formula	symmetry	case	theory	remark	result
the reaction MoOF4* + Al* → MoOF3* + AlF* on Mo(110) precovered with 14.3 Al per nm²	-	1.12 nm² cell	r2SCAN+rVV10//rev-vdW-DF2	the same calculation in rev-vdW-DF2 missed its lab check on clean surfaces' barriers; the saddle has no imaginary mode on a rigid slab	ΔΔE_TS (covered − clean, each vs. gas phase) 1.11 eV
ruthenium metal	P6_3/mmc, No. 194	ordered alloy with Rh on 1 of 16 Ru sites, Ru15Rh (P-6m2), uncharged cell, stretched in the [0001] direction with all other strains free to relax	DFT (r2SCAN)	-	volume strain ε_V in tension at ε = 1% 0.5 %; volume strain ε_V in tension at ε = 2.5% 1.4 %; volume strain ε_V in tension at ε = 5% 3.0 %; volume strain ε_V in tension at ε = 7.5% 4.7 %; volume strain ε_V in tension at ε = 8.8% 5.5 %; volume strain ε_V in tension at ε = 10% 6.2 %
thermal MoSi2 ALD (MoCl5 → SiH3N(CH3)2) on the Si-terminated (10-11) face of hexagonal-phase MoSi2	-	doses: 10 Pa for 2 s then 100 Pa for 10 s, with 5 s purges	a mean-field microkinetic model on rev-vdW-DF2 (worse than guessing on published processes)	this model missed its lab check; some by-products' volatility is assumed; saturation is unsure, as dense layers rebuild the surface; etching, with solid C favoured; that may be false, as this functional puts deposition too far uphill	net growth per cycle of molybdenum at a deposition temperature of 300 °C -0.22 atoms/nm²; net growth per cycle of silicon at a deposition temperature of 300 °C -0.43 atoms/nm²
non-crystalline In–Ga–Zn oxide with [In]:[Ga]:[Zn] = 1:3:6	-	Ga atom (bonded to 4 O; 2.92 Å from the defect) at an O vacancy holding one H (charge -1; as H on metal; the missing O was bonded to 1 Ga and 2 Zn; nearest metals Ga at 1.8 Å, Zn at 1.9 Å, Zn at 2.5 Å, Ga at 2.9 Å and Zn at 3.4 Å)	HSE06 on r2SCAN geometries	such values missed their lab check; a learned potential made the glass; it may ionize in a larger cell; metals trap two of the electrons, and in HSE06 such forms are almost never as stable as charge +1	quadrupole interaction constant C_Q of the ⁷¹Ga nucleus 10.9 MHz
amorphous Ga-Zn oxide (Ga:Zn = 1:5)	-	Zn atom (bonded to 4 O; 3.90 Å from the defect) at an O vacancy (charge +2; the missing O was bonded to 1 Ga and 3 Zn; nearest metals Zn at 2.3 Å, Zn at 2.4 Å, Zn at 2.5 Å, Ga at 3.1 Å and Zn at 3.4 Å)	LAK on r2SCAN geometries	such values missed their lab check; a learned potential made the glass; includes a lasting rearrangement of the glass	C_Q(⁶⁷Zn) 17.2 MHz
amorphous InZnO_x (In/Zn = 2/1)	-	O atom (bonded to 3 In and 1 Zn; 3.10 Å from the defect) at an O vacancy with one H 2.5 Å away (charge -1; as H on metal; the missing O was bonded to 4 In; the metals nearest to the vacant site are In at 1.6 Å, In at 1.9 Å, In at 2.4 Å, In at 2.6 Å and Zn at 3.6 Å)	LAK on r2SCAN geometries	such values missed their lab check; a learned potential made the glass; it may ionize in a larger cell; metals trap two of the electrons, and in HSE06 such forms are almost never as stable as charge +1	¹⁷O quadrupole coupling C_Q (eQV_zz/h) 4.19 MHz
hydrogen interstitial (H_i) in the vicinity of the monolayer MoS2/a-Al2O3 interface	-	depth 0.3 Å in 1L-MoS2 (from interface 2), 1 O neighbours at q = +1, 1 S neighbours at q = -1	r2SCAN+rVV10	one site in one model; includes a wider rearrangement of the stack; its depth differs with its charge; the same calculation in HSE06 missed its lab check	effective correlation energy U_eff at charge state 0 -3.07 eV
RuSi	Pm-3m	dissolved Co, rich limits set by the pure elements or spontaneous vacancies, ignoring other compounds	optB86b-vdW on r2SCAN geometries	the same calculation in r2SCAN missed its lab check; a structure wasn't relaxed in its final electronic state; this route is in doubt	equilibrium activation energy Q for diffusion via Ru vacancies in the Ru-rich limit, measured from its lowest-energy site 4.70 eV; Si-rich equilibrium activation enthalpy of diffusion via V_Ru, with its most stable site as the zero of energy 4.10 eV
an interstitial N2 molecule in amorphous In-Zn oxide (In:Zn = 5:1)	-	-	DFT (r2SCAN)	a learned potential made the glass; not checked against measurements; a lower hop is often missed; one hop doesn't show how mobile it is	N2 migration barrier standard deviation (lowest single hop per site, over sites next to voids, defect charge 0) 0.83 eV
the reaction CN* → C* + N* on Al/Co-terminated CoAl(110) precovered with 3.3 I per nm²	-	0.91 nm² cell	RPBE//rev-vdW-DF2	not checked against measurements	reaction energy for separately adsorbed reactants and products 0.69 eV
ZrO2/SiO2 bilayer on (001) silicon	-	Si atom (bonded to 1 O at 1.68 Å and 3 Si at 2.39 to 2.49 Å; 1.3 Å from the defect's centre; 0.3 Å into the Si from the Si/SiO2 interface at the channel's upper face) at an O vacancy (charge 0; 0.1 Å into the amorphous SiO2 from the Si/SiO2 interface at the channel's upper face) in a stack	HSE06 ΔSCF	atoms' shifts narrowly missed their lab check; one small model of the interface; the frozen core made Si's shifts 12% too large in test molecules	E_B(Si 2p, with defect) − E_B(Si 2p, same atom without defect) -0.65 eV
Y_Hf in a stack of (010)-oriented m-HfO2 between (110)-oriented Mo electrodes	-	site coordinated to 1 Mo and 5 O, 2.6 Å from the electrode's surface plane at interface 1, 9.4×10¹³ cm⁻²	DFT (PBEsol)	one site in one model; only its sign was checked against measurements	change in n-type Schottky barrier height, ΔSBH_n (positive with rising EWF) 0.08 eV
O interstitial defect in amorphous Ga2O3	-	averaged across sites	HISS	a learned potential made the glass; not checked against measurements; it may sooner change its charge at most sites; a lower hop is often missed	lowest single-hop barrier (charge 0, the O-O bond passes to another pair of O) 1.81 eV
W	Pm-3n	Ag migration by the vacancy mechanism, on W's site, paired with a vacancy of W	optB86b-vdW on r2SCAN geometries	the same calculation in r2SCAN missed its lab check on differences between solutes	intrinsic diffusion activation energy (equilibrium vacancies) 6.22 eV; activation energy of diffusion at a fixed vacancy concentration 2.61 eV
CH3CH2I* → C2H5* + I* on acac-precovered Rh(111) (1.9 acac/nm²)	-	1.57 nm² cell, acac: acetylacetonate	rev-vdW-DF2	not checked against measurements	reaction energy for separately adsorbed reactants and products -1.44 eV
NiSi2	Fm-3m	Ti on Ni's site, rich limits set by the pure elements or spontaneous vacancies, ignoring other compounds	DFT (r2SCAN)	not checked against measurements	dissolution energy of Ti from bulk Ti (Ni-rich) 1.30 eV; dissolution energy of Ti from bulk Ti (Si-rich) 0.97 eV
OH-terminated amorphous SiO2 (4.1 OH/nm²)	-	reaction O-H* + O-SnBr3* → (O)2SnBr2* + HBr (later ligand exchange; following O-H* + SnBr4 → O-SnBr3* + HBr; the grafted Sn is bonded to one O of the surface), 1.45 nm² simulation cell	transition-state theory on ωB97M-V//r2SCAN+rVV10 with a CCSD(T) cluster correction	r2SCAN+rVV10 missed its lab check on barriers; one patch of a glass that a learned potential made	log k (base 10, s⁻¹), 100 °C -3.9; log k (base 10, s⁻¹), 200 °C -0.5; log k (base 10, s⁻¹), 300 °C 1.8; log k (base 10, s⁻¹), 400 °C 3.3
RhSi	Pnma	Re migration by the interstitial mechanism, axes b < a < c	PBEsol on r2SCAN geometries	not checked against measurements	migration energy along [010] 1.45 eV; in-plane migration barrier, (001) plane 2.58 eV; migration barrier in all three dimensions 2.58 eV; dissolution energy of Re at the rate-limiting saddle point (reference: bulk rhenium) 5.56 eV; E_int − E_min, with E_int for the true interstitial and E_min for the lowest-energy form, on a host site 0.65 eV; interstitial migration energy E_m along a path that never takes a substitutional site 0.80 eV
bare β-Si3N4 (0001) surface	-	intact adsorbed Ti(NMe2)4, θ = 0.67 nm⁻²	r2SCAN on r2SCAN+rVV10 geometries	the surface is metastable, as it has a lower form; at best metastable, as a reacted form is lower	ΔE_vac relative to the adsorbate-free surface -2.32 eV
palladium monosilicide	Pnma, No. 62	(001) surface plane, MnP-type structure, axes b < a < c, 18.4 Å slab, with a stepped cut in a cell of 6.56 × 6.56 Å at 116°	DFT (r2SCAN)	-	work function 4.94 eV
amorphous InGaO_x (In/Ga = 1/1)	-	In atom (neighbours O at 2.16, 2.20, 2.21, 2.21, 2.24 and 2.34 Å; nearest metal Ga at 3.05 Å; 6.21 Å from the defect) at an O vacancy holding one H (charge 0; as H on metal; the missing O was bonded to 1 In and 2 Ga; nearest metals In at 2.1 Å, Ga at 2.1 Å, Ga at 2.2 Å, Ga at 3.1 Å and In at 3.4 Å)	HSE06 on r2SCAN geometries	not checked against measurements; a learned potential made the glass; this method's Ga and In couplings were 30 to 70% too small in two measured radicals; the isotropic part lacks core polarization; this form is never the stable one in HSE06	¹¹⁵In isotropic hyperfine coupling constant 110 MHz; ¹¹⁵In A-tensor principal value (smallest by absolute value) 108 MHz; ¹¹⁵In A-tensor principal value (middle by absolute value) 108 MHz; principal value of A(¹¹⁵In) with the largest magnitude 115 MHz
adsorbed 1,3-C6H8 (cyclohexadiene) on Pt(111)	-	chd: 1,3-cyclohexadiene	detailed balance with unit sticking on RPBE//rev-vdW-DF2	the same calculation in rev-vdW-DF2 missed its lab check on binding energies	log10 k_des(200 °C) in s⁻¹ 11.3; log10 k_des(300 °C) in s⁻¹ 12.6; log10 k_des(400 °C) in s⁻¹ 13.4
GaSb (F-43m) with S on 6.25% of the Sb sites (1.1×10²¹ cm⁻³)	-	periodic array of neutral dopants, at the undoped r2SCAN+rVV10 lattice, no spin-orbit coupling	LAK on r2SCAN geometries	not checked against measurements	number of free electrons per dopant atom 1
pristine (100) face of TiN	-	ordered monolayer of the amine C4H11N (R-NH2 → RNH2*, R = butyl), 4.48 × 10¹⁴ molecules/cm², 2 per cell	optB88-vdW on rev-vdW-DF2 geometries	not checked against measurements; noisy by about 0.05 eV	bare-substrate work function 3.18 eV